Simulation summary

manganese silicon nitride (space group I$\bar{4}$2d) | DFT-r2SCAN | calculated density 4.36 g/cm³ | ΔE vs. competing phases -55 meV/atom | cohesive energy of the solid 5.42 eV per atom; vs measured: MnSiN2 (β-NaFeO2 type, Pna21): density = 4.22 g/cm³ (directly measured, not X-ray)
V$_3$As$_2$Se$_3$ (space group P2$_1$/m) | HSE06+D3 | calculated density 6.06 g/cm³
MgV$_2$O$_3$ (magnesium vanadium oxide) (space group Immm) | r²SCAN+U | calculated density 4.90 g/cm³ | ΔE vs. competing phases 9 meV/atom
Ca$_3$Ag$_4$Si$_3$ (calcium silver silicide) (space group C2/m) | DFT-r2SCAN | calculated density 5.20 g/cm³ | ΔE vs. competing phases 15 meV/atom | cohesive energy of the solid 3.56 eV per atom | density of states at the Fermi level 0.22 per eV per atom
CdCl2-type manganese dichloride | r²SCAN+U+rVV10 | calculated density 3.05 g/cm³ | ΔE vs. competing phases -522 meV/atom; vs measured: density = 2.98 g/cm³ (given as specific gravity)
CuVF$_4$ (copper vanadium fluoride) (space group P$\bar{1}$) | r²SCAN+U | calculated density 4.07 g/cm³ | ΔE vs. competing phases 46 meV/atom
ZnGaN$_2$ (zinc gallium nitride) (space group P3m1) | DFT-r2SCAN | calculated density 5.42 g/cm³ | ΔE vs. competing phases 48 meV/atom | cohesive energy of the solid 3.76 eV per atom | density of states at the Fermi level 0.03 per eV per atom
CdFe$_2$Mo$_2$O$_{10}$ (cadmium iron molybdenum oxide) (space group P2$_1$/c) | r²SCAN+U | calculated density 4.93 g/cm³ | ΔE vs. competing phases 61 meV/atom
LaB6 (space group Pm-3m) | DFT-r2SCAN | calculated density 4.72 g/cm³ | cohesive energy of the solid 6.50 eV per atom | density of states at the Fermi level 0.113 per eV per atom; vs measured: density = 4.76 g/cm³ (cubic, 298 K), cohesive energy = 6.249 eV per atom (atomisation enthalpy at 298 K, laser-induced fluorescence)
FeHf$_2$ZrN$_5$ (iron hafnium zirconium nitride) (space group Cmcm) | DFT-r2SCAN | calculated density 9.30 g/cm³ | ΔE vs. competing phases 80 meV/atom | cohesive energy of the solid 6.62 eV per atom | density of states at the Fermi level 0.17 per eV per atom
Ta$_2$W$_2$C$_3$ (tantalum tungsten carbide) (space group R$\bar{3}$m) | DFT-r2SCAN | calculated density 15.45 g/cm³ | ΔE vs. competing phases 71 meV/atom | cohesive energy of the solid 8.19 eV per atom | density of states at the Fermi level 0.31 per eV per atom
Mg3SiPN5 (space group P21) | r²SCAN+rVV10 | calculated density 3.13 g/cm³ | ΔE vs. competing phases 34 meV/atom | cohesive energy of the solid 5.02 eV per atom
CuGaMoO$_5$ (copper gallium molybdenum oxide) (space group P$\bar{1}$) | DFT-r2SCAN | calculated density 5.47 g/cm³ | ΔE vs. competing phases 26 meV/atom | cohesive energy of the solid 5.09 eV per atom
Co2GaTaS6 (space group P63/mmc) | r²SCAN+rVV10 | calculated density 5.57 g/cm³ | ΔE vs. competing phases 72 meV/atom | cohesive energy of the solid 4.74 eV per atom | density of states at the Fermi level 0.29 per eV per atom
Co-Ni compound Co$_5$Ni$_2$ (space group C2/m) | DFT-r2SCAN | calculated density 9.17 g/cm³ | ΔE vs. competing phases 24 meV/atom | cohesive energy of the solid 4.70 eV per atom | density of states at the Fermi level 0.79 per eV per atom
BaZr$_2$O$_5$ (barium zirconium oxide) (space group Cmmm) | DFT-r2SCAN | calculated density 5.76 g/cm³ | ΔE vs. competing phases 100 meV/atom | cohesive energy of the solid 7.00 eV per atom
TiVCoRuAs2 (space group P21/m) | DFT-r2SCAN | calculated density 8.12 g/cm³ | ΔE vs. competing phases 59 meV/atom | cohesive energy of the solid 4.96 eV per atom | density of states at the Fermi level 0.52 per eV per atom
Sb$_2$SiS$_5$ (space group P2$_1$/c) | r²SCAN+rVV10 | calculated density 3.33 g/cm³ | ΔE vs. competing phases 41 meV/atom | cohesive energy of the solid 3.66 eV per atom
Fe$_{14}$CoGaGe$_4$ (iron cobalt gallium germanide) (space group I$\bar{4}$) | DFT-r2SCAN | calculated density 8.27 g/cm³ | ΔE vs. competing phases 51 meV/atom | cohesive energy of the solid 4.47 eV per atom | density of states at the Fermi level 0.65 per eV per atom
MgAl$_2$ZrN$_4$ (magnesium aluminum zirconium nitride) (space group Pc) | DFT-r2SCAN | calculated density 3.88 g/cm³ | ΔE vs. competing phases 102 meV/atom | cohesive energy of the solid 5.74 eV per atom
InMoO$_3$ (indium molybdenum oxide) (space group R3c) | DFT-r2SCAN | calculated density 6.99 g/cm³ | ΔE vs. competing phases 185 meV/atom | cohesive energy of the solid 5.01 eV per atom
Sr2TiReO6 (space group P4/mcc) | DFT-r2SCAN | calculated density 6.88 g/cm³ | cohesive energy of the solid 6.19 eV per atom
YW$_4$B (yttrium tungsten boride) (space group C2/m) | DFT-r2SCAN | calculated density 13.67 g/cm³ | ΔE vs. competing phases 69 meV/atom | cohesive energy of the solid 7.13 eV per atom | density of states at the Fermi level 0.45 per eV per atom
CuMoO$_2$ (copper molybdenum oxide) (space group R$\bar{3}$m) | r²SCAN+U | calculated density 6.08 g/cm³ | ΔE vs. competing phases 99 meV/atom